Computed values

orthorhombic (Pca2_1) ZrO2(001) ferroelectric capacitor with Ti-terminated TiN(111) electrodes at zero bias, 8 cation planes thick, rock-salt TiN strained to fit the film, abrupt single-domain model, polarization counted from cubic fluorite, with 1/2 N added for each outermost cation at its top interface, polarized away from the top interface; r2SCAN+rVV10 (remark: not checked against measurements; a band edge is near the Fermi level in r2SCAN+rVV10, so carriers may spill into the film); out-of-plane electric field Ez inside the film (negative if antiparallel to P) -3.8 MV/cm